Calculations on SnAsTe3 in R3m, no. 160 with vdW-DF2 yield a theoretical bandgap energy of 0.00 eV.
With MACE-MPA-0 (machine-learned potential), we obtain for W2Cr in Cmcm a formation enthalpy of 0.07 eV per atom.